A loss peak (mostly the Si-H stretch of SiH bonded to three Si) in the infrared difference spectrum (after less before, reacting groups only, field normal to the surface, 20 cm-1 line width) of the step Si-H* + MoCl5 → Si-MoCl4* + HCl on Si(100)-(2×1), with one H on each dimer atom (1.2 nm² cell) was studied in r2SCAN+rVV10 (remark: not checked against measurements; this method's intensities are noisy on Si and Ge, and weak ones by twofold or more; the product may have lower forms), where its decrease in IR intensity per cell (single-line equivalent, matched by peak height) equals 85 km/mol.
Within r²SCAN, an O atom (bonded to 1 Ga and 2 Zn; 3.84 Å from the defect) at an O vacancy (charge 0; the missing O was bonded to 2 In and 2 Zn; nearest metals Zn at 1.7 Å, In at 1.7 Å, In at 2.3 Å, Zn at 3.0 Å and Ga at 3.5 Å) in a-In–Ga–Zn–O with cation ratio In:Ga:Zn = 1:1:2 (remark: not checked against measurements; a learned potential made the glass; the structure isn't a minimum in HSE06; with the core hole its sign may differ) is found to have an O 1s BE shift (initial state only) vs. mean O BE of the defect-free film of -0.32 eV and an initial-state O 1s core-level binding energy shift relative to the same atom in the defect-free structure of 0.09 eV.
Within HSE06, wz-AlN:Li,Ta with 4.17% Li and 4.17% Ta as percentages of all cation sites (σ = 0, single SQS configuration, Al44Li2Ta2N48) (remark: not checked against measurements) is found to have a lattice parameter a of 3.130 Å and a c-axis lattice constant of 4.970 Å.
Within r2SCAN+rVV10//rev-vdW-DF2, the reaction Al(C2H5)3Cl* + ScCp2* → Sc(C2H5)Cp2* + Al(C2H5)2Cl* on Al/Sc-terminated Al3Sc(111) (remark: this method puts whole depositions too far uphill) is found to have an energy change of the surface reaction, each species adsorbed on its own of -0.30 eV.
Within r2SCAN+rVV10, Pca2₁ ZrO2 with 6.25% Ce on the cation sites ((001)-oriented film, ε = +1% (biaxial), one Zr30Ce2O64 special quasirandom structure, monodomain, x1 along the long cell axis, x3 along P referenced to fluorite) (remark: not checked against measurements) is found to have a clamped-film piezoelectric coefficient d33,f along the film normal of -5.94 pm/V.
An O atom (bonded to 1 In and 2 Ga; 3.03 Å from the defect) at an O vacancy holding one H (charge -1; as H on metal; the missing O was bonded to 3 In and 1 Ga; nearest metals In at 1.6 Å, In at 1.8 Å, In at 2.2 Å, Zn at 3.5 Å and Ga at 3.6 Å) in InGaZnO4 (amorphous) was studied in r²SCAN (remark: such values missed their lab check; a learned potential made the glass; metals trap two of the electrons, and in HSE06 such forms are almost never as stable as charge +1), where its ¹⁷O quadrupole coupling constant (C_Q) equals 6.15 MHz and its η (EFG) equals 0.34.
a lone rhodium adatom at a B step on Rh(111) whose edge has magnesium in every second site was studied in RPBE (remark: the same calculation in r2SCAN+rVV10 missed its lab check on metal adatoms; the adatom is metastable, as it's lower once it enters or rearranges the surface; the added element's arrangement is assumed), where its adsorption energy at the step foot, relative to the free atom (negative = bound) equals -4.387 eV.
Within LDA, antipolar o-HfO2 (Pbca) with 18.8% Lu cation substitution compensated by 4.69% vacancies on the O sublattice (σ = 0, single SQS configuration, Hf26Lu6O61) (remark: not checked against measurements) is found to have a min(apc, bpc, cpc) of 5.016 Å, a length of the middle pseudocubic axis of 5.057 Å and a longest pseudocubic lattice constant of 5.141 Å.
Within r2SCAN+rVV10, the reaction O-Hf(NEt2)3* → O-Hf(NHEt)(NEt2)2* + CH2=CH2 (alkene elimination; following O-H* + Hf(NEt2)4 → O-Hf(NEt2)3* + HNEt2; the grafted Hf is bonded to one O and one OH of the surface) on α-cristobalite SiO2(101) with 4.9 single silanols per nm² (1.63 nm² cell) (remark: not checked against measurements) is found to have a ΔE_rxn (separated products) of 1.25 eV, a reaction energy to separated products at the most favorable site found of 0.86 eV, a reaction energy, final state = products on the surface before desorption of 0.86 eV and a desorption energy of the gas-phase product of 0.39 eV.
the gas-phase reaction GeH2(NH3) → GeH2 + NH3 was studied in a collision-limit estimate on r2SCAN-D4//PBE0-D3(BJ) (remark: not checked against measurements), where its upper bound on log10(k∞/s⁻¹) at 200 °C equals 5.2, its upper bound on log10(k∞/s⁻¹) at 300 °C equals 7.2 and its upper bound on log10(k∞/s⁻¹) at 400 °C equals 8.6.
the aqueous half-reaction [Ce(C4H4O6)(H2O)6]²⁺ + e⁻ ⇌ [Ce(C4H4O6)(H2O)6]⁺ (ligand, in any protonation state: L-tartrate) was studied in ωB97M-V/SMD//B3LYP-D4 with no outer waters and a literature proton hydration energy (remark: this method missed its lab check; the method's mean absolute error on like measurements is 0.49 V), where its standard redox potential (vs. SHE) equals 2.12 V.
Within ωB97M-V//ωB97X-D3(BJ), the gas-phase DEA reaction OsOF + e⁻ → OsO + F⁻ (remark: not checked against measurements; a ground state's spin is unsure; spin-contaminated; lacks the spin-orbit correction) is found to have a 0 K thermochemical limit for the reaction of 2.42 eV.
Within PBE0-D3(BJ), gaseous Pt(acnac)2 (acnac: 4-methylamino-3-penten-2-onato) is found to have a dipole moment of 0.14 D, a HOMO eigenvalue of -5.19 eV, a computed E_gap (HOMO-LUMO) of 4.39 eV, a ZPVE of 814.2 kJ mol⁻¹, an entropy at 298 K and standard pressure of 598 J/(mol K) and a wavenumber of the strongest IR-active mode in the harmonic approximation of 1585 cm-1.
Vacancy-mediated copper diffusion in MoSi2 in I4/mmm, no. 139 (replacing molybdenum, with a molybdenum-site vacancy as its partner) was studied in r²SCAN, where its μ(Cu) at the transition state equals 0.0 μ_B, its V_rel (saddle point) equals 8.4 Å3, its d_min(Cu-Si) at the TS equals 2.42 Å and its d_min(Cu-Mo) at the TS equals 2.97 Å.
Within ωB97X-D3(BJ), gaseous Mo(NtBu)2(NH2)⁺ (singlet, cation of: amidobis(tert-butylimido)molybdenum) is found to have a shortest Mo–N bond length (central atom to ligand) of 1.703 Å, a maximum Mo–N distance (central atom to ligand) of 1.912 Å, a N-Mo-N bond angle (min.) of 105 deg and a largest N–Mo–N bond angle of 111 deg.
The reaction Zn (adatom) + Al (top layer) → Zn (top layer) + Al (adatom) (incorporation of an adatom) on AlN(11-20) surface without adsorbates (periodic surface cell, 1.07 nm²) was studied in r2SCAN+rVV10 (remark: not checked against measurements), where its incorporation energy (negative if favourable) equals 1.93 eV.
Within PBEsol (partly with r2SCAN force constants) + T-matrix and Boltzmann transport, arsenic substituting for oxygen (AsO) in monoclinic Ga2O3 (3-fold O site (2 tetrahedral Ga neighbors), q = +1, without phonon–carrier scattering, isotropic average) (remark: the same calculation in r2SCAN missed its lab check on dopants that give free carriers; the defect's scattering is probably a little low) is found to have a critical defect density nc for a 10% loss of lattice thermal conductivity (LTC) at room temperature of 2.7e+19 cm^-3 and a critical defect density nc for a 50% loss of lattice thermal conductivity (LTC) at room temperature of 4.8e+20 cm^-3.
Hydrogen at an interstitial site (H_i) in HfO2 in Pca2_1, no. 29 (q = -1, point group C1) was studied in r²SCAN, where its mean bond length d_H–Hf from the defect H to its 2 nearest Hf atoms (96-atom host supercell, 1×1×1 k-mesh) equals 1.964 Å and its total spin magnetic moment equals 0 μ_B.
interstitial B at the coincidence interface of C54 TiSi2(001) with Si-terminated 3C-SiC(111) (one solute atom per 0.59 nm², matched at 3:7 surface cells, rotated by 10.7°, SiC strained by 1.6% and 1%, with a the shortest axis and c the longest) was studied in RPBE (remark: the same calculation in r2SCAN missed its lab check; an idealized interface, with no sites tried inside the SiC; a lower, rearranged form isn't counted; includes a transfer of charge that parted faces wouldn't have), where its solute-induced change in the work of separation per solute atom in the Rice-Wang model, solute on the SiC side after fracture (negative = embrittling) equals -1.04 eV.
the 8-formula-unit anatase TiO2 supercell with 1 Zr substituted for Ti (stress-free, space group P-42m, the ideal anatase cell's axes a ≤ b, single domain at 0 K and fixed strain) was studied in r2SCAN+rVV10 with PBEsol's Born charges and ε∞ (remark: this method missed its lab check), where its dielectric constant along b between fields of ±1 MV/cm equals 72.0, its b-axis polarization induced by an electric field of 1 MV/cm equals 6.29 μC/cm² and its ESD at 1 MV/cm along b equals 3.00 J/cm³.
Within r2SCAN-D4//ωB97X-D3(BJ), the gas-phase dissociative electron attachment e⁻ + InH3(NHMe2) → InH2(NHMe2) + H⁻ (remark: not checked against measurements) is found to have a 0 K thermochemical limit for the reaction of 2.38 eV.
the gas-phase dissociation CF3COMe⁻ → CF3 + CH3CO⁻ (parent molecule: 1,1,1-trifluoroacetone) was studied in ωB97M-V//ωB97X-D3(BJ) (remark: not checked against measurements), where its D(0 K) equals 3.42 eV.
the aqueous reaction H2O + Si(OH)3(OHfF3) → Si(OH)4 + HfF3(OH) (undissociated molecules at 1 mol/L in pure water, no explicit solvent) was studied in DLPNO-CCSD(T)/CBS//B3LYP-D4 plus ωB97M-V/SMD solvation (remark: checked against only a few measurements), where its G(products) − G(reactants) at 25 °C equals 7.8 kJ mol⁻¹.
Within harmonic transition-state theory on optB88-vdW//rev-vdW-DF2, the reaction MoH2(EtCp)2* + O* → MoH2(EtCp)* + cyclo[C(CH2CH3)(O)CHCHCHCH]* on Mo(110) (remark: the same calculation in rev-vdW-DF2 missed its lab check on barriers; the saddle is only one stage's, and another may be higher; the barrier may be too low, as DFT didn't follow the whole path; DFT didn't follow the whole path) is found to have a log10 of the forward rate constant in site⁻¹ s⁻¹ at 200 °C and unit coverages of -8.7, a log10 of the forward rate constant in site⁻¹ s⁻¹ at 300 °C and unit coverages of -5.0, a log10 of the forward rate constant in site⁻¹ s⁻¹ at 400 °C and unit coverages of -2.4 and a common logarithm of the rate constant of the back reaction in s⁻¹ per site, at 300 °C and unit coverages of 5.4.
a freestanding (110) film of cubic-phase CeO2 (fluorite, space group Fm-3m) with a thickness of 8 cation layers (surface peroxide formed by adding 2 O to each face of the 42 Å² cell) was studied in one-shot HSE06 on r2SCAN+rVV10 orbitals and geometries (remark: not checked against measurements; one-shot gaps come out too wide in this compound; the k-mesh can miss a band edge), where its depth of the bulk conduction band minimum below the mean vacuum level of the two faces equals 2.90 eV.
Within vdW-DF2, MeNHNH2 adsorbed on bare Cu(111) (coverage 1.14 × 10¹⁴ cm⁻², molecular state) (remark: the same calculation in r2SCAN+rVV10 missed its lab check) is found to have an E_ads (negative for stable adsorption) of -0.59 eV.
β-Ga2O3 (C2/m) with W on 8.33% of the Ga sites (3.2×10²¹ cm⁻³) (periodic array of neutral dopants, site beside 6 O, at the undoped r2SCAN lattice, site symmetry m, no spin-orbit coupling) was studied in HSE06 on r2SCAN geometries (remark: not checked against measurements), where its fraction of the conduction band edge state on tungsten equals 4.7 % and its exchange splitting of the conduction band minimum (minority minus majority spin) equals 0.017 eV.
β-Ga2O3 (C2/m) with substitutional Br_O at a concentration of 3.2×10²¹ cm⁻³ (5.56% of O sites) (periodic array of neutral dopants, site beside 3 Ga (1 of them tetrahedral), at the undoped r2SCAN lattice, no spin-orbit coupling) was studied in TASK on r2SCAN geometries (remark: not checked against measurements; forms that distort the whole host were lower), where its Fermi energy measured from the bottom of the conduction band for rigid filling of the undoped host bands with as many electrons equals 1.813 eV and its rigid-band density of states at the Fermi level of the undoped host at the same electron concentration equals 3.6e+21 per eV per cm³.
the transition state of the gas-phase silylation Zn(C2H5)2 + SiH4 → Zn(C2H5)(SiH3) + C2H6 (singlet path) was studied in ωB97X-D3(BJ), where its forming H–C bond length equals 1.59 Å and its Mayer bond order of the incipient H···C bond equals 0.24.
Boron at an interstitial site (B_i) in diamond (C) (net charge +1 e) was studied in r²SCAN (remark: such values missed their lab check), where its initial-state C 1s core-level binding energy shift relative to the pristine crystal, averaged over 2 atoms at 2.6 Å from the defect center (higher value of 2 inequivalent site types at that distance) equals 1.13 eV and its average change in carbon 1s binding energy from its perfect-crystal value for 4 atoms 3.1 Å from the defect center (initial-state approximation) equals 1.04 eV.
Within rev-vdW-DF2//r2SCAN+rVV10, tetrakis(dimethylamido)hafnium adsorbed on a full inhibitor layer of aniline (bound by aniline + OH* → C6H6N* + H2O; 4.2 per nm²) on Cu2O(100) surface bearing 5.6 bridging OH groups per nm², representing the native oxide of copper (simulation cell cross-section 1.43 nm²) (remark: not checked against measurements) is found to have a molecular ΔE_ads (negative for binding) of -0.62 eV.
Within ωB97M-V/SMD//B3LYP-D4, F⁻-mediated splitting of Si(OH)2F-OSiH3 (SiO2 model cluster) at its Si–O bond under aqueous conditions (3 additional explicit water molecules, 1 M etchant, associative mechanism) (remark: this method missed its lab check) is found to have an electronic complexation energy (reactant complex minus separated reactants) of -65.7 kJ mol⁻¹, an Eel(TS1, Si-F formation) − Eel(separated reactants) of -56.4 kJ mol⁻¹, an electronic energy of the intermediate (IM, adduct) relative to the separated-reactant asymptote of -83.2 kJ mol⁻¹, an electronic energy of the second saddle point (Si-O breaking) relative to the separated-reactant asymptote of -18.4 kJ mol⁻¹ and an electronic energy of the post-reaction complex with respect to the separated reactants of -73.1 kJ mol⁻¹.